DFT results

We ran WC on CuAu-ordered CuInS2 (P-4m2) and found that its bulk modulus B0 is 77 GPa. Measurements on CuInS2 (chalcopyrite, I-42d) find a bulk modulus of 71.1 GPa. When Cd4HgS4Se (Imm2) is calculated with DFT (PBEsol), the effective mass of electrons is 0.06 m₀. When a (101) slab of Rh5Al (film thickness ~11 Å, {331}-oriented with respect to the parent cubic axes, Co in place of the outermost Rh) is calculated with DFT (PBEsol), the total magnetic moment per atom is 0.38 Bohr magnetons per atom. When a neutral Sc-on-In antisite in Sc4In2AlN7 (C2/m) (42-atom host supercell, chemical potentials taken from the elemental phases) is calculated with DFT (r2SCAN), the defect formation enthalpy ΔHf is -4.66 eV. We ran DFT (PBEsol) on MgZr3Sc3Sn (Pm) and found that its polycrystalline longitudinal elastic wave velocity vl is 5.042 km/s, its transverse sound velocity vt of the polycrystalline aggregate is 2.784 km/s and its Debye temperature (elastic) is 330.0 K. When an Y-for-Ba substitution in BaSr2SnN (P2/m) (1-in-6 replacement) is calculated with SevenNet-0 (machine-learned potential), the ΔE_sub is -1.15 eV. When the BeAg2I4(101) surface (I-42m) (11.2 Å thick) is calculated with DFT (LDA), the calculated E_gap is 2.55 eV. When a neutral Hf-on-Nb antisite in HfNb2IrO8 (Cmmm) (24-atom host supercell, chemical potentials taken from the elemental phases) is calculated with BLYP (remark: doubtful: it includes the strain energy of another functional's geometry), the defect formation enthalpy ΔHf is -2.23 eV. When FePt2Au (P4/mmm) is calculated with EAM (force field) (remark: doubtful: it relaxed to a cell whose proportions differ from the given one's by over 8%), the bulk modulus B0 is 219 GPa. When the MgLa2MnO6(11-20) surface (R-3) (8.2 Å thick) is calculated with HISS, the calculated E_gap is 3.71 eV. When Sc5Ir4Pd (P4/mmm) is calculated with PET-OMAD-S (machine-learned potential), the G_Hill is 57.80 GPa, the VRH Young's modulus is 153.7 GPa, the c11 is 217.0 GPa, the c12 is 105.4 GPa, the c13 is 130.4 GPa and the c33 is 184.8 GPa. We ran DFT (PBEsol) on the In4GaP3As2(100) surface (Imm2) (4.1 Å thick) and found that its specific surface energy is 0.52 J m-2. We ran HSEsol on the (11-20) surface of TaTi2C3 (P-3m1) (9.2 Å film) and found that its DOS within ~0.2 eV of EF is 0.253 states/eV per atom. When Ni2Cu4Al (R3m) is calculated with DFT (PBEsol), the total magnetic moment per atom is 0.03 Bohr magnetons per atom. When the (010) surface of SrHOBr (C2/m) (10.6 Å film) is calculated with MACE-MPA-0+D3(BJ) (machine-learned potential), the specific surface energy is 0.58 J m-2. We ran PET-MAD-S 1.6 (machine-learned potential) on V4Pt (R-3m) and found that its bulk modulus B0 is 191 GPa. We ran DFT (PBEsol) on the (11-20) surface of NiAuIn2 (P-3m1) (6.2 Å film) (remark: doubtful) and found that its DOS within ~0.2 eV of EF is 0.500 states/eV per atom. When a Co-for-Ni substitution in Ni2Si3 (P63/mmc) (1-in-12 replacement) is calculated with BLYP, the DOS within ~0.4 eV of EF is 0.289 states/eV per atom. When the Co3NiCu3(11-20) surface (R3m) (4.9 Å thick) is calculated with DFT (r2SCAN), the WF is 4.43 eV. We ran PET-OMat-S+D3(BJ) (machine-learned potential) on a 2D slab of TeSe2 (R-3m) (2-layer-thick film) and found that its energy of cleavage is 0.33 J m-2. When HfNb2WC4 (Cm) is calculated with rVV10, the DOS within ~0.4 eV of EF is 0.344 states/eV per atom. When a neutral Sc monovacancy in Y2ScAs2 (P4/mbm) (cell size N_atoms = 30) is calculated with DFT (LDA), the DOS within ~0.4 eV of EF is 0.735 states/eV per atom. When a Cd-for-In substitution in MgInVO4 (Imma) (1-in-4 replacement) is calculated with OFR2 (remark: doubtful: it includes the strain energy of another functional's geometry), the ΔE_sub is 0.70 eV. When a neutral K monovacancy (site 3 of 3) in RbK3Ag2Sb2 (Pm) (cell size N_atoms = 32) is calculated with r2SCAN+D3(BJ) (remark: doubtful), the net magnetic moment of the simulation cell (spin only) is 1 μB. We ran hybrid DFT (HSE06) on the LiLuTe2(11-20) surface (P-3m1) (4.2 Å thick) and found that its mean nearest-neighbor separation is 2.900 Å, its distance between the top and bottom atomic planes of the slab is 2.765 Å and its minimum interatomic distance is 2.899 Å. When Fr8Pd4SbAs3 (Imm2) is calculated with DFT (r2SCAN), the V/N is 39.9 Å^3/atom. We ran vdW-DF3-opt2 on the BaSc2S3(11-20) surface (P-3m1) (7.6 Å thick) and found that its WF is 2.71 eV. We ran MS-PBEl on a neutral Al monovacancy in AgCuAl6 (Fm-3m) (cell size N_atoms = 32) and found that its DOS within ~0.4 eV of EF is 0.351 states/eV per atom. When the GaAlAsSb(010) surface (Cm) (10.6 Å thick) is calculated with HSE03 (remark: doubtful), the DOS within ~0.2 eV of EF is 0.289 states/eV per atom. When CoNiCu3 (Cm) is calculated with r2SCAN+rVV10, the DOS within ~0.4 eV of EF is 0.633 states/eV per atom, the spin polarization near the Fermi level is -42.65 % and the maximum site-projected spin moment is 1.932 μB. When a (001) slab of Mo (molybdenum) (about 8 Å thick, with iron in place of the outermost molybdenum) is calculated with DFT (PBEsol) (remark: doubtful), the DOS within ~0.2 eV of EF is 0.962 states/eV per atom and the spin polarization near the Fermi level is -7.56 %. We ran hybrid DFT (HSE06) on FrAuSe (Cmcm) and found that its formation energy is -0.81 eV/atom.